* an isolated pair of neutral H and Ag atoms, lowest electronic state found, head-on collision, by centre-of-mass energy: scalar-relativistic LDA (remark: not checked against measurements) closest-approach distance at 1000 eV 0.1943 angstrom, closest-approach distance at 3000 eV 0.1044 angstrom
* gaseous PS2⁺, singlet, rearranged, cation of: phosphorus disulfide: ωB97X-D3(BJ) Hirshfeld charge on P 0.54 e, Hirshfeld atomic charge of each S 0.23 e
* gas-phase dissociation SiCl3(Me-amd) → SiCl2(Me-amd) + Cl, Me-amd: N,N'-dimethylacetamidinato: PBE0-D3(BJ)//ωB97X-D3(BJ) (remark: not checked against measurements) BDE(0 K) 4.51 eV
* Cl-doped Σ5 (310)[001] symmetric tilt grain boundary of bcc Mo, areal solute density 1/0.78 nm⁻²: PBEsol (remark: only its sign in r2SCAN was checked against measurements) free-surface minus interface segregation energy per solute atom (Rice-Wang, negative = embrittling), with the most stable site on either fracture surface -4.33 eV
* aqueous [Sn(OH)3(H2O)3]⁺, octahedral, singlet: B3LYP-D4/C-PCM with no outer waters maximum harmonic frequency ω_max 3793 cm-1
* adsorbed SiCl3N(CH3)2 on the Si termination of C49-TiSi2(021) (indexed with a < c < b): r2SCAN+rVV10//rev-vdW-DF2 (remark: the same calculation in rev-vdW-DF2 missed its lab check) adsorption energy, with more negative values meaning stronger binding -0.70 eV, formation energy relative to CH4(g), NH3(g), SiH4(g), HCl(g) and H2(g) -1.70 eV
* hydroxylated (-111) face of monoclinic-phase HfO2 bearing 2.3 terminal and 2.3 bridging OH groups per square nanometer, Hf atom (in C5H6HfO; bonded to O and 5 C, and to 3 O of the surface) of the adsorbed product of the step (O)2Hf(C5H5)(NMe2)* + H2O → (O)2Hf(C5H5)(OH)* + HNMe2 (earlier: HfCp(NMe2)3 binds at O-H and loses NMe2 as HNMe2, then the grafted group loses NMe2 as HNMe2 to another O-H), at a coverage of 0.76/nm²: PBEsol ΔSCF on r2SCAN+rVV10 geometries (remark: not checked against measurements; the product may have lower forms; less sure for a transition metal in a compound) Hf 4f7/2 XPS chemical shift relative to hafnium bonded to 3 N and 5 C in gaseous cyclopentadienyl tris(dimethylamino)hafnium 0.68 eV
* adsorbed Ta(CH3)Br4 on Al-terminated Al3Ta(110): rev-vdW-DF2 shortest bond from adsorbate Ta to surface Ta 3.05 angstrom, closest Ta(ads)–Al(surf) contact 3.14 angstrom, closest Br(ads)–Al(surf) contact 2.48 angstrom, largest Ta-Br bond length inside the adsorbate 2.68 angstrom, Ta-C bond length of the adsorbed species 2.29 angstrom, C-H bond length of the adsorbed species 1.10 angstrom
* Ru (ruthenium metal) (space group P6_3/mmc, no. 194), Al_Ru-H_i pair, supercell, N_sites = 96: RPBE on rescaled r2SCAN geometries (remark: not checked against measurements; only an order of magnitude, with no vibrational entropy) log10 of the equilibrium association constant K = [XY]/([X][Y]) in dilute solution at 100 °C (pair and free-solute concentrations per host atom) 1.7, log10 of the equilibrium association constant K = [XY]/([X][Y]) in dilute solution at 400 °C (pair and free-solute concentrations per host atom) 1.4
* amorphous InGaZnO4, Ga atom (bonded to 4 O; 3.97 Å from the defect) at an O vacancy (charge +2; the missing O was bonded to 3 In and 1 Ga; nearest metals Ga at 2.1 Å, In at 2.3 Å, In at 2.4 Å, In at 2.5 Å and Zn at 3.1 Å): HSE06 on r2SCAN geometries (remark: such values missed their lab check; a learned potential made the glass; includes a lasting rearrangement of the glass) ⁷¹Ga C_Q 14.4 MHz
* [Si(C4H4O5)(OH)2(H2O)](aq), trigonal bipyramidal, singlet, ligand bound by 1 alcohol O and 1 carboxyl O, protonated at carboxyl O; ligand, in any protonation state: L-malate: B3LYP-D4/C-PCM with no outer waters internuclear distance between the most positively charged H and the O bonded to it 0.974 angstrom, ZPE 379.1 kJ/mol, Si coordination number 5
* Si-doped anatase TiO2 (1 Si replacing Ti per 8 f.u.), single-domain P-42m phase at 0 K, (101) thin film with 0% in-plane biaxial strain, axes as in undistorted anatase, strain held fixed: PBEsol (remark: the same calculation in r2SCAN+rVV10 missed its lab check) out-of-plane εr between E = −1 and +1 MV/cm 42.8, out-of-plane polarization change ΔP⊥ under a field of 1 MV/cm applied in the stiffer sense 3.68 μC cm⁻², stored energy density at an out-of-plane field of 1 MV/cm in the stiffer direction 1.83 J/cm³
* GaSb (gallium antimonide), interstitial phosphorus, Δμi = 0 for all elements, relative to the elemental phases: HSE06 (remark: an unsure finite-size correction; a lower state may be missing; not checked against measurements) formation energy at the VBM for charge state +1 2.33 eV, formation energy at the VBM for charge state -1 3.26 eV
* gaseous BiH⁺, doublet, cation of: bismuth monohydride: ωB97X-D3(BJ) Hirshfeld charge on Bi 1.00 e, Hirshfeld charge on H 0.00 e, Hirshfeld spin on Bi 0.99, Hirshfeld spin on H 0.01
* gas-phase reaction SiMe(NMe2)3 + HF → SiMeF(NMe2)2 + HNMe2: CCSD(T)//PBE0-D3(BJ) (remark: not checked against measurements; the barrier from the reactants' complex may be much higher) apparent enthalpy barrier of the single step at 298 K, relative to infinitely separated reactants 24.4 kJ/mol
* tetragonal (P42/nmc) ZrO2 with Ge on 3.12% of the cation sites and Ti on 3.12% of the cation sites, stress-free, one quasi-random Zr30GeTiO64 cell: LDA (remark: the same calculation in r2SCAN+rVV10 missed its lab check; the cell is held, and may deform if free) mean static k value at fixed strain 37.3, lowest principal static κ at fixed strain 22.8, median principal value of the static relative permittivity tensor, constant strain 41.9, greatest principal value of the static relative permittivity tensor at zero strain change 47.2